First-principles data

With DFT-PBEsol, we obtain for CrB-type HfAl in Cmcm a density of states within about 0.2 eV of the Fermi level of 0.574 states/eV per atom, a mean Fermi velocity of 4.683 10⁵ m/s, a Drude plasma energy (mean over directions) of 4.592 eV and a resistivity times mean free path, ρλ (mean over directions) of 12.89 10⁻¹⁶ Ω m².

Calculations on orthorhombic copper vanadium oxide (CuVO$_3$) in Cmcm with r2SCAN+D3(BJ)-ATM yield a density of states within about 0.2 eV of the Fermi level of 0.226 states/eV per atom.

With DFT (LDA), we obtain for tetragonal zirconium vanadium nickel germanide (ZrVNi$_2$Ge$_4$) in P4mm a density of states within about 0.2 eV of the Fermi level of 0.851 states/eV per atom and a largest spin moment on one atom of 0.000 μB.

With rev-vdW-DF2, we obtain for tetragonal Ba$_2$SrSc intermetallic in P4mm a density of states within about 0.2 eV of the Fermi level of 1.430 states/eV per atom.

With DFT-PBEsol, we obtain for CaNiC2 in Amm2 a density of states within about 0.2 eV of the Fermi level of 0.176 states/eV per atom, a mean Fermi velocity of 2.062 10⁵ m/s, a shear modulus (Hill average) of 79.12 GPa, a Young's modulus (Hill average) of 195.0 GPa, a Poisson's ratio (Hill average) of 0.232 and a longitudinal speed of sound in a polycrystal of 7.375 km/s.

With DFT (LDA), we obtain for infinite-layer SrCuO$_2$ in P4/mmm a density of states within about 0.2 eV of the Fermi level of 0.180 states/eV per atom and a mean Fermi velocity of 6.731 10⁵ m/s.

With MS2, we obtain for NiAs-type AuSn (-1% uniaxial strain along [0001]) a density of states within about 0.2 eV of the Fermi level of 0.320 states/eV per atom, a mean Fermi velocity of 11.70 10⁵ m/s, an energy relative to the unstrained cell of 0.997 meV/atom and a uniaxial stress, positive in tension of -1.676 GPa.

Calculations on 2H-TaSe$_2$ (+1.6% uniaxial strain along [1-100]) with r2SCAN+D3(BJ) yield a density of states within about 0.2 eV of the Fermi level of 0.786 states/eV per atom, an energy relative to the unstrained cell of 2.554 meV/atom and a uniaxial stress, positive in tension of 2.337 GPa.

Calculations on trigonal GeSiC in P3m1 (at 12 GPa) with HSE12s yield a density of states within about 0.2 eV of the Fermi level of 0.166 states/eV per atom.

Calculations on WNi4 in I4/mmm with LDA (VWN) yield a density of states within about 0.2 eV of the Fermi level of 1.609 states/eV per atom, a spin polarisation near the Fermi level of -46.58 % and a largest spin moment on one atom of 0.416 μB.

With TPSS, we obtain for Zr4N2TeSe in P-6m2 a density of states within about 0.2 eV of the Fermi level of 0.428 states/eV per atom.

Calculations on Ti2IrSi3 in P4/mmm (on the lattice of Ru2IrSi3) with rev-vdW-DF2 yield a density of states within about 0.2 eV of the Fermi level of 0.883 states/eV per atom.